Calculated properties

Formula, System, Method, Remark, Result
Ga substituted at the Ta position in non-crystalline Ta50Si20N30, site-averaged, PBEsol on r²SCAN geometries, not checked against measurements; a learned potential made the glass; sites were chosen for an easy hop of the host's atom, "defect-pair binding energy with a neighbouring V_Ta (positive: attractive, negative: repulsive) 0.10 eV"
Ag on Ta's site in amorphous Ta39Al14N47, mean over sites, PBEsol on r²SCAN geometries, not checked against measurements; a learned potential made the glass; some hops differ from the host atom's; some hops don't start from their lowest state; only 2 sites gave a value; sites were chosen for an easy hop of the host's atom, "defect-pair binding energy with a neighbouring V_Ta (positive: attractive, negative: repulsive) -0.33 eV; difference in vacancy-mediated diffusion activation energy from Ta self-diffusion, taken as barrier difference less vacancy binding energy -1.08 eV"